First-principles data

Calculations on an isolated pair of neutral He and Sc atoms (lowest electronic state found, relative to the separate atoms) with scalar-relativistic CCSD(T) (remark: not checked against measurements) yield an E_int at R = 0.25 Å of 701.1 eV, an E_int at R = 0.3 Å of 480.4 eV, an E_int at R = 0.35 Å of 336.8 eV, an E_int at R = 0.4 Å of 241.1 eV, an E_int at R = 0.45 Å of 176.6 eV and an E_int at R = 0.5 Å of 132.3 eV.
With scalar-relativistic r2SCAN, we obtain for an isolated Ge⁰–As⁰ atom pair (lowest electronic state found, relative to the separate atoms) (remark: not checked against measurements) an E_int at R = 2 Å of -2.751 eV.
Calculations on an isolated Li⁰–Lu⁰ atom pair (lowest electronic state found, relative to the separate atoms) with scalar-relativistic MP2 (remark: not checked against measurements) yield an E_int at R = 1.5 Å of 5.192 eV, an E_int at R = 1.6 Å of 3.857 eV, an E_int at R = 1.8 Å of 2.213 eV, an E_int at R = 2 Å of 1.276 eV, an E_int at R = 2.2 Å of 0.744 eV and an E_int at R = 2.4 Å of 0.462 eV.
Calculations on an isolated pair of neutral Co and Mo atoms (lowest electronic state found, relative to the separate atoms) with scalar-relativistic CCSD(T) (remark: not checked against measurements) yield an E_int at R = 1.3 Å of 19.52 eV, an E_int at R = 1.4 Å of 10.66 eV, an E_int at R = 1.5 Å of 5.652 eV and an E_int at R = 1.6 Å of 2.695 eV.
Calculations on an isolated Be⁰–Se⁰ atom pair (lowest electronic state found, relative to the separate atoms) with scalar-relativistic ωB97M-V (remark: not checked against measurements) yield an E_int at R = 0.8 Å of 68.30 eV, an E_int at R = 0.9 Å of 44.79 eV, an E_int at R = 1 Å of 29.41 eV, an E_int at R = 1.1 Å of 18.60 eV, an E_int at R = 1.2 Å of 10.90 eV and an E_int at R = 1.3 Å of 5.557 eV.
With scalar-relativistic LDA, we obtain for an isolated Li⁰–Nb⁰ atom pair (lowest electronic state found, relative to the separate atoms) (remark: not checked against measurements) an E_int at R = 0.35 Å of 776.9 eV, an E_int at R = 0.4 Å of 556.5 eV, an E_int at R = 0.45 Å of 404.4 eV, an E_int at R = 0.5 Å of 298.4 eV, an E_int at R = 0.6 Å of 171.1 eV and an E_int at R = 0.7 Å of 103.9 eV.
Calculations on an isolated Hf⁰–Re⁰ atom pair (lowest electronic state found, relative to the separate atoms) with scalar-relativistic r2SCAN (remark: not checked against measurements) yield an E_int at R = 0.45 Å of 7148.5 eV, an E_int at R = 0.5 Å of 5023.6 eV, an E_int at R = 0.6 Å of 2545.4 eV, an E_int at R = 0.7 Å of 1363.9 eV, an E_int at R = 0.8 Å of 766.2 eV and an E_int at R = 0.9 Å of 441.0 eV.
Calculations on an isolated Ne⁰–Ga⁰ atom pair (lowest electronic state found, relative to the separate atoms) with scalar-relativistic ωB97M-V (remark: not checked against measurements) yield an E_int at R = 0.15 Å of 10391.9 eV, an E_int at R = 0.2 Å of 5948.1 eV, an E_int at R = 0.25 Å of 3800.2 eV, an E_int at R = 0.3 Å of 2512.3 eV, an E_int at R = 0.35 Å of 1693.6 eV and an E_int at R = 0.4 Å of 1177.4 eV.